Formula; Symmetry; Functional; Result
C12H8Cl2N2Pb; C2/c; r²SCAN+rVV10; effective mass of electrons 1.80 mₑ
Cr2AgKO7; Pnma; hybrid DFT (HSE06); "theoretical minimum direct band gap 2.49 eV; theoretical Eg (with SOC) 2.47 eV"
Bi3Rh2Ca3; Cmcm; r²SCAN+rVV10; average interband ε₂ between 800 and 2500 nm 19
UNiSrSe3; Cmcm; DFT (r2SCAN); magnetic moment 0.33 Bohr magnetons per atom